Computed values

Cl-covered Si0.5Ge0.5(100)(2×1) (two Cl per dimer, one on each atom), one impact of a neutral 15 eV Ar atom, at normal incidence onto a 0 K slab, aimed 0.1 Å from the highest Si, flight line 0.64 Å from Cl (1.9 Å above the top) and 0.10 Å from Si (at the top), depth below the top host atom, heights above it negative
functional: r2SCAN molecular dynamics
remark: one trajectory, not a mean
depth coordinate of the projectile at time 1.3 fs: -5.58 Å
depth coordinate of the projectile at time 8.9 fs: -4.93 Å
depth coordinate of the projectile at time 16.6 fs: -4.28 Å
depth coordinate of the projectile at time 25 fs: -3.64 Å
depth coordinate of the projectile at time 29.2 fs: -3.40 Å
depth coordinate of the projectile at time 40.7 fs: -3.08 Å

single-layer WS2 nanosheet, one impact of a neutral 15 eV Ar atom, incidence 0° from the normal, target 0.1 Å from the outermost W, straight path 1.77 Å and 1.80 Å from two S atoms at the top, T_slab = 0 K, depth counted down from the host's highest atom, negative above
functional: r2SCAN molecular dynamics
remark: one trajectory, not a mean
depth coordinate of the projectile at time 74.4 fs: -1.31 Å
depth coordinate of the projectile at time 90.5 fs: -1.98 Å
depth coordinate of the projectile at time 103.9 fs: -2.63 Å
depth coordinate of the projectile at time 116.7 fs: -3.28 Å

Br/Si(100)-(2×1) (two Br per dimer, one on each atom), one impact of a neutral 50 eV Ar atom, incident at 0° to the surface normal, trajectory 0.93 Å from Br (height 2.1 Å above the top) and 0.70 Å from a top-level Si, 0 K slab, depth zero at the host's highest atom and increasing inward
functional: r2SCAN molecular dynamics
remark: one trajectory, not a mean
depth coordinate of the projectile at time 0.8 fs: -5.82 Å
depth coordinate of the projectile at time 5 fs: -5.17 Å
depth coordinate of the projectile at time 9.2 fs: -4.52 Å
depth coordinate of the projectile at time 13.5 fs: -3.87 Å
depth coordinate of the projectile at time 18.2 fs: -3.24 Å
depth coordinate of the projectile at time 20.4 fs: -3.00 Å

reconstructed variant of F-bearing amorphous SiO2, one impact of a neutral 5 eV F atom, 0° off-normal, 0 K slab, initial line of flight 0.56 Å from F (z = 1.4 Å) and 0.92 Å from Si (z = 2.3 Å), depth z positive into the slab from the outermost host atom
functional: r2SCAN molecular dynamics
remark: one trajectory, not a mean; a learned potential made the glass
depth coordinate of the projectile at time 88.6 fs: 1.11 Å
depth coordinate of the projectile at time 112.6 fs: 1.31 Å
depth coordinate of the projectile at time 154.5 fs: 0.98 Å
depth coordinate of the projectile at time 196.5 fs: 1.13 Å

rearranged form of amorphous Si3N4 with NH2 and NH, one impact of a neutral 25 eV He atom, incident along the normal, aimed at a point 0.1 Å from the highest Si atom, on a line that passes 0.60 Å from H 0.7 Å above the top and 0.66 Å from N at the top, slab at 0 K, depths below the host's highest atom, negative above it
functional: r2SCAN molecular dynamics
remark: one trajectory, not a mean; a learned potential made the glass
depth coordinate of the projectile at time 10.8 fs: -0.43 Å
depth coordinate of the projectile at time 13.3 fs: -0.14 Å
depth coordinate of the projectile at time 23.3 fs: 0.04 Å
depth coordinate of the projectile at time 32.9 fs: -0.29 Å
depth coordinate of the projectile at time 44.9 fs: -0.75 Å
depth coordinate of the projectile at time 54.5 fs: -1.15 Å

free sheet of graphene, one impact of a neutral 5 eV Cl atom, incident along the normal, aimed at a point 0.1 Å from the highest C atom, on a line that passes 0.10 Å from C at the top and 1.36 Å from C at the top, slab at 0 K, depths below the host's highest atom, negative above it
functional: r2SCAN molecular dynamics
remark: one trajectory, not a mean
depth coordinate of the projectile at time 104.2 fs: -2.69 Å

initially bare TiN(100), after 5.6 exchanges per nm² of N for O, one impact of a neutral 25 eV Ar atom, incident along the normal, on a line that passes 1.02 Å from O at the top and 1.35 Å from Ti 0.2 Å below the top, slab at 0 K, depths below the host's highest atom, negative above it
functional: r2SCAN molecular dynamics
remark: one trajectory, not a mean
depth coordinate of the projectile at time 38.5 fs: -0.50 Å
depth coordinate of the projectile at time 75.9 fs: -0.37 Å
depth coordinate of the projectile at time 126.4 fs: -1.50 Å
depth coordinate of the projectile at time 157.3 fs: -2.74 Å
depth coordinate of the projectile at time 171.3 fs: -3.35 Å
depth coordinate of the projectile at time 199.4 fs: -4.56 Å